Formula & Symmetry & System & Method & Remark & Result & measured \\
\hline
monoclinic ordered Zr₀.₂₅Ti₀.₇₅CoGe & Pm & - & PET-OMat-S (machine-learned potential) & - & incompressibility 153 GPa & - \\
tetragonal TiNbMoAl intermetallic & P4mm & (1 1 0) slab, 6.9-Å-thick slab & r2SCAN & - & density of states within about 0.2 eV of the Fermi energy 0.863 states/eV per atom & - \\
hexagonal Ta₄B₃Sn & P6₃/mmc & neutral antisite Sn on the Ta sublattice (SnTa) (6-fold site), 48-atom supercell, elemental reference states & PBEsol & - & formation energy 5.97 eV & - \\
BaMg3 & P63/mmc & (0001) surface, 5.4 Å film & PBEsol & - & mean distance to the closest neighbouring atom 3.209 Å; film thickness measured between the outermost atomic centers 3.255 Å; shortest nearest-neighbor distance 3.110 Å & - \\
monoclinic V₁₀Mo intermetallic & C2/m & (0 0 1) slab, 11.2-Å-thick slab & HSE06 & - & vacuum work function 3.91 eV & - \\
monoclinic Ge₂SnF₈ & C2/m & - & HSE06 & - & theoretical largest gap near EF 4.676 eV; theoretical energy gap between occupied and unoccupied states 4.676 eV & - \\
monoclinic MgLaAu₂Zn₂ intermetallic & C2/m & - & r2SCAN & - & unit cell dimension a 7.786 Å; lattice parameter b 4.491 Å; c 7.022 Å; theoretical density 9.304 g/cm^3; mean distance to the closest neighbouring atom 2.768 Å; Mg–neighbour distance averaged over the 12 closest atoms 2.953 Å & - \\
triclinic ordered SnSi₂.₅Ge₁.₅C₂ & P1 & neutral C monovacancy (VC) (site 4 of 4), 28-atom supercell, elemental reference states & PBEsol & - & formation energy -0.77 eV & - \\
Ag2HgSnS4 & Pmn21 & - & B1WC & - & theoretical bandgap 0.98 eV & band gap 1.32 eV (wurtzite-stannite) \\
tetragonal ordered Mg₂Si₀.₅Ge₀.₅ & P4/mmm & - & HSE06 & - & cell volume per atom 21.3 Å3/atom & - \\
orthorhombic ordered K₀.₅Li₀.₅CuCl₂(0 0 1) slab & I222 & 4.0-Å-thick slab & LDA & - & theoretical minimum direct band gap 3.038 eV & - \\
rhombohedral AcOH & R-3m & - & LDA & - & theoretical largest gap near EF 2.998 eV; theoretical energy gap between occupied and unoccupied states 2.998 eV & - \\
ferroelectric TaLiO₃ & - & Sc substitutional on Li (ScLi), substituted fraction x = 1/8 & optB88-vdW & - & net spin magnetic moment per cell 0.001 μ_B; maximum site-projected spin moment 0.000 μ_B & - \\
rhombohedral vanadium iron aluminum silicide (VFe₄AlSi₂) & R-3m & (11-20) slab, 7.8-Å-thick slab & r2SCAN & doubtful & mean distance to the closest neighbouring atom 2.357 Å; film thickness measured between the outermost atomic centers 6.158 Å; shortest nearest-neighbor distance 2.312 Å & - \\
SrCuZn3 & Cmcm & (100) surface, 9.0 Å film & HSE06 & - & theoretical bandgap 0.00 eV & - \\
cubic Li₂PtAl intermetallic & F-43m & (1 1 0) slab, 12.7-Å-thick slab & HSE06 & doubtful: it includes the strain energy of another functional's geometry & surface formation energy 1.11 J m-2 & - \\
monoclinic ordered GaP₀.₇₅Sb₀.₂₅(0 1 0) slab & Cm & 5.9-Å-thick slab & HISS+SOC & - & EA 4.75 eV & - \\
tetragonal Ca₄AuBi₃ intermetallic & P4/mmm & Ag substitutional on Au (AgAu), substituted fraction x = 1/4 & r2SCAN+SOC & - & ΔE_sub 0.96 eV & - \\
cubic cesium sodium scandium hydride (Cs₂NaScH₆) & Fm-3m & - & PBEsol & - & cell volume per atom 17.5 Å3/atom & - \\
rhombohedral Au₃CuSn₃ intermetallic & R-3 & - & PBEsol & - & incompressibility 48 GPa & - \\
FeZrAs2 & P4/nmm & neutral As interstitial, 32-atom cell, from the pure elements & PET-OMat-S (machine-learned potential) & - & formation energy 4.19 eV & - \\
MgZn5SeTe5 & P3m1 & Au substituting for Mg, 1 in 4 & PBEsol & - & ΔE_sub 2.94 eV & - \\
trigonal ordered W₀.₅Mo₀.₅SeTe & P3m1 & - & r2SCAN0 & - & theoretical largest gap near EF 1.157 eV; theoretical energy gap between occupied and unoccupied states 1.157 eV & - \\
orthorhombic barium magnesium sulfide (BaMg₂S₃) & Immm & (0 1 0) slab, 5.2-Å-thick slab & HSEsol & - & EA 2.22 eV & - \\